First-principles data

HfNBr, isolated sheet, +1% in-plane biaxial strain; GGA-PBEsol; conduction band minimum below the vacuum level 4.2 eV
tungsten molybdenum oxide (WMoO₆), isolated sheet, +1.5% uniaxial strain along the shortest lattice vector, other dimensions fixed; HSE (remark: doubtful); conduction band minimum below the vacuum level 6.8 eV
tungsten molybdenum telluride (WMoTe₄), isolated sheet; GGA-PBE; conduction band minimum below the vacuum level 3.7 eV
BiSb₃Te₆, isolated sheet; LAK; conduction band minimum below the vacuum level 4.0 eV
BiSbSe₃, isolated sheet; r²SCAN (remark: doubtful); conduction band minimum below the vacuum level 5.1 eV
Zn₂PI, isolated sheet; GGA-PBE (remark: doubtful); conduction band minimum below the vacuum level 2.9 eV
SnSSe, isolated sheet; HSE; conduction band minimum below the vacuum level 5.2 eV
indium sulfide (InS), isolated sheet, -1.5% in-plane uniaxial strain perpendicular to the shortest lattice vector; TPSS; conduction band minimum below the vacuum level 4.2 eV
Mo₂S₂SeTe, isolated sheet; r²SCAN (remark: doubtful); conduction band minimum below the vacuum level 3.6 eV
WSSe, isolated sheet, -2% in-plane biaxial strain; HSE (remark: doubtful: the step to a band edge, which was taken from another method's bands, may not hold here); conduction band minimum below the vacuum level 3.8 eV
GeSb₂S₄, isolated sheet; HSEsol (remark: doubtful); conduction band minimum below the vacuum level 5.0 eV
MoSSe, isolated sheet, -1% in-plane biaxial strain; GGA-PBEsol (remark: doubtful); conduction band minimum below the vacuum level 3.6 eV
ZrSnS4, sheet; HSEsol; conduction band minimum below the vacuum level 6.1 eV
In₄Te₂SeS, isolated sheet, -1.5% uniaxial strain along the shortest lattice vector; r2SCAN+rVV10 (remark: doubtful); conduction band minimum below the vacuum level 4.2 eV
GeBiSbTe₄, isolated sheet; WC; conduction band minimum below the vacuum level 4.1 eV
PtPdS4, sheet, -1.5% biaxial strain in its plane; PBE0@PBE; conduction band minimum below the vacuum level 4.6 eV
platinum sulfide (PtS₂), isolated sheet; r2SCAN+SOC; conduction band minimum below the vacuum level 4.6 eV
Ga₂SeS, isolated sheet; DFT-LDA (remark: doubtful); conduction band minimum below the vacuum level 3.8 eV
Sb₃GaSe₄Te₂, isolated sheet, +0.5% in-plane biaxial strain; GGA-PBE (remark: doubtful); conduction band minimum below the vacuum level 4.6 eV
In8Te4Se3S, sheet, +3% biaxial strain in its plane; PBE0@PBE (remark: doubtful); conduction band minimum below the vacuum level 3.9 eV
magnesium cadmium chloride (MgCdCl₄), isolated sheet; r2SCAN+D3(BJ); conduction band minimum below the vacuum level 3.2 eV
WSeTe, isolated sheet; HSE06@PBE; conduction band minimum below the vacuum level 3.2 eV
In₆TeSe₃S₂, isolated sheet; HSE06@PBE (remark: doubtful); conduction band minimum below the vacuum level 4.2 eV
Sb₂Te₃, isolated sheet; HSE; conduction band minimum below the vacuum level 4.1 eV
GeBi2Se2Te2, sheet, +1% uniaxial strain in its plane, at right angles to a shortest lattice vector; r²SCAN (remark: doubtful); conduction band minimum below the vacuum level 4.5 eV
Bi₄SSe₅, isolated sheet; GGA-PBE; conduction band minimum below the vacuum level 5.1 eV
TiSnS4, sheet, on the lattice of ZrSnS4; rVV10; conduction band minimum below the vacuum level 6.5 eV
Bi₂Te₂Se, isolated sheet, +1.5% in-plane biaxial strain; PBE+D3; conduction band minimum below the vacuum level 4.7 eV
HfSSe, sheet, +1% biaxial strain in its plane; GGA-PBEsol (remark: doubtful); conduction band minimum below the vacuum level 5.0 eV
indium iodide (InI₃), isolated sheet; GGA-PBE; conduction band minimum below the vacuum level 4.6 eV
titanium selenide (TiSe₂), isolated sheet, cell parameters taken from HfSe₂; HSE; conduction band minimum below the vacuum level 5.1 eV
ZrSSe, isolated sheet; r²SCAN (remark: doubtful); conduction band minimum below the vacuum level 5.7 eV